Calculated properties

Compound	Space group	Case	Theory	Remark	Result
Zn3CuSc3Si2	No. 157	In_Si, 1 in every 6 substituted	PBEsol	-	substitution energy 1.39 eV
PtGdSi	No. 109	-	r2SCAN	doubtful: it includes the strain energy of another functional's geometry	formation energy -1.22 eV/atom
RbAuTe	P63/mmc	Sb substituting for Te, 1 in 8	r2SCAN	doubtful	net spin moment of the cell 0.335 μB; largest spin moment on one atom 0.035 μB
ZnBa2O3	No. 15	-	PBEsol	doubtful	hole mass (harmonic mean over directions) 2.000 m_e
V2MoO6	P42/mnm	(100) surface, 9.3 Å film	PBEsol	-	density of states within about 0.2 eV of the Fermi level 0.482 states/eV per atom; spin polarisation near the Fermi level 27.69 %; largest spin moment on one atom 0.743 μB
In2Cu5Ni	No. 123	-	PBEsol	-	density of states within about 0.4 eV of the Fermi level 0.390 states/eV per atom
GaCuRhTa	No. 216	(110) surface plane, 8.6-Å-thick slab	SevenNet-l3i5+D3(BJ) (machine-learned potential)	-	surface energy 1.96 J/m2
SnAgCsCl6	No. 149	V_Cl^0, 27 atoms per supercell, pure elements as reference	MACE-MPA-0 (machine-learned potential)	-	formation energy 1.60 eV
KTlCl2	R3m	(11-20) surface, 10.8 Å film	PBEsol	-	calculated smallest direct gap 3.706 eV
Au2In3SbP4	No. 8	-	PBEsol	doubtful: the cell and its end members may not have kept one structure	energy of mixing from In3Au2Sb5 and In3Au2P5 in the C2/m structure 9.529 meV/atom
SnPbS2	No. 14	In_Pb, 1 in every 8 substituted	SevenNet-l3i5 (machine-learned potential)	doubtful: it includes the strain energy of another functional's geometry	substitution energy 0.43 eV
Fe4Sb4Se3S	P1	-	PBEsol	-	energy of mixing from FeSbSe and FeSbS in the P21/c structure 7.677 meV/atom
ZrCaP2	No. 160	(11-20) surface plane, 5.7-Å-thick slab	r2SCAN	-	ionization energy 4.02 eV
TiZrHf2S8	No. 156	V_S^0 (site 8 of 8), 36-atom simulation cell	r²SCAN+D3(BJ)	doubtful: the moment doesn't fit the electron count, so bands are partly filled on this k-mesh	net spin moment of the cell 1.583 μB; largest spin moment on one atom 0.188 μB
InPdCa2	No. 123	(110) surface plane, 9.9-Å-thick slab	r²SCAN+SOC	-	work function 3.03 eV
AlGa6As5Sb2	No. 119	V_As^0 (site 3 of 3), 28-atom simulation cell	optB88-vdW	-	calculated gap between filled and empty levels 0.000 eV
Ge5S2SeTe2	No. 8	-	PBEsol	-	lattice constant a 28.78 Å; lattice constant b 3.955 Å; lattice constant c 4.135 Å; density 5.394 g/cm³; mean distance to the nearest neighbour 2.588 Å; β of the conventional cell 95.12 °
NbCa2N3	No. 36	C_N (5-fold site), C doping level: 5.56%	r²SCANh	-	calculated widest gap near the Fermi level 1.713 eV; calculated gap between filled and empty levels 1.613 eV; net spin moment of the cell 1 μB; largest spin moment on one atom 0.484 μB
Fe2Si	P-3m1	Mo substituting for Fe (next to 2 Fe and 6 Si), 1 in 24	r2SCAN	doubtful: the cells may be in different spin or electronic states, so their differences needn't come from the stated change	lattice constant a 3.986 Å; lattice constant c 4.927 Å; mean distance from the doped site to its 8 nearest neighbours 2.542 Å; change in volume per atom 6.416 %
Al3Co2	No. 139	Cu_Co, 1 in every 10 substituted	HSE06	-	density of states within about 0.4 eV of the Fermi level 0.153 states/eV per atom; spin polarisation near the Fermi level 34.51 %; net spin moment of the cell 7.518 μB; largest spin moment on one atom 1.279 μB
TlLi2Cl3	No. 71	(010) surface plane, 10.2-Å-thick slab	r²SCAN+SOC	-	surface energy 0.15 J/m2
CaMg2SbAs	P3m1	-	PET-OMAD-S+D3(BJ) (machine-learned potential)	-	volume 24.1 Å³/atom
Pd3Cs2S4	No. 69	(110) surface plane, 10.8-Å-thick slab	r2SCAN	doubtful: the cells may differ in a second way, such as a distortion that only some of them made, so their differences needn't come from the stated change	distance between the film's outermost nuclei 8.927 Å
AlIn8	No. 139	(100) surface plane, 5.1-Å-thick slab	r2SCAN	-	mean distance to the nearest neighbour 3.191 Å; distance between the film's outermost nuclei 3.465 Å; shortest distance between two atoms 3.093 Å
Al2In3PSb4	No. 160	(11-20) surface plane, 4.4-Å-thick slab	r2SCAN	-	surface energy 0.43 J/m2
CuRu2Ti3	No. 123	-	PBEsol	-	density of states within about 0.2 eV of the Fermi level 0.710 states/eV per atom; shear modulus (Hill average) 84.66 GPa; Young's modulus (Hill average) 222.1 GPa; elastic constant C11 341.2 GPa; elastic constant C12 136.6 GPa; elastic constant C13 141.4 GPa
Cr2Ti2CN3	No. 166	(11-20) surface plane, 4.4-Å-thick slab	r2SCAN	doubtful: it includes the strain energy of another functional's geometry	surface energy 2.98 J/m2
Ti2N (dititanium nitride)	No. 162	(10-11) surface plane, 12.9-Å-thick slab	r2SCAN	-	mean distance to the nearest neighbour 2.041 Å; distance between the film's outermost nuclei 12.10 Å; shortest distance between two atoms 1.946 Å
SrLiP	No. 187	La_Sr, 1 in every 8 substituted	MACE-MPA-0 (machine-learned potential)	-	substitution energy -0.35 eV
RhIrW2	No. 123	(110) surface plane, 7.7-Å-thick slab	SG4	-	density of states within about 0.2 eV of the Fermi level 0.982 states/eV per atom
Sc5GaN6	C2/m	neutral Sc vacancy (site 1 of 3), 36-atom cell, from the pure elements	PBEsol	doubtful	formation energy 9.42 eV
Mo3S3Se2Te	No. 156	As_Te, 1 in every 4 substituted	vdW-DF2	-	substitution energy 0.08 eV